Crystal & Symmetry & Case & Theory & Remark & Result \\
\hline
TeSe5 & C2 & holes & PBEsol on HSE06 bands + SOC & The mobility isn't shown to be converged with the carriers' mesh of wavevectors; Its two meshes differ by a factor of 1.5 or more, so the mobility and what follows from it may be far off; The power factor isn't converged with the carriers' mesh of wavevectors & 300 K effective density of states of the band 3.4 ×10¹⁹ per cm³; modeled Seebeck coefficient at a carrier concentration of 1 × 10¹⁸ cm⁻³ and 300 K 430 μV K⁻¹; highest model-predicted power factor (PF) at 300 K 16 μW/(cm K²); high-frequency dielectric constant ε∞ 12.5; low-frequency dielectric constant ε(0) 15.4; energy of the highest-frequency phonon mode 30 meV \\
InB5O8(OH)2 & C2, monoclinic & - & DFT (r2SCAN) & - & cV(298 K) 0.629 J/(g K) \\